DFT results

crystal & symmetry & system & functional & remark & result \\
\hline
orthorhombic Rb$_2$SICl$_3$Br$_2$ & Fmm2 & - & DFT-PBEsol & without LO-TO splitting & maximum zone-center phonon frequency (no LO-TO splitting) 325 cm-1 \\
orthorhombic Mg$_3$V$_2$O$_8$ & Cmce & ε$_{biax}$ = +1% in the (001) plane & PET-MAD-S 1.6+D3(BJ) (machine-learned potential) & - & volume 11 Å3/atom \\
Tl4IrO4 & C2/m & - & DFT-PBEsol & - & volume 20 Å3/atom \\
orthorhombic Ga$_4$PAs$_2$Sb & Pmm2 & - & GFN1-xTB (tight binding) & - & Voigt–Reuss–Hill shear modulus 29.74 GPa; VRH-averaged elastic modulus E 76.46 GPa; polycrystalline Poisson's ratio ν (Hill average) 0.286; estimated Vickers hardness (empirical correlation) 4.490 GPa; isotropic aggregate V$_P$ 4.508 km/s; isotropic aggregate V$_S$ 2.469 km/s \\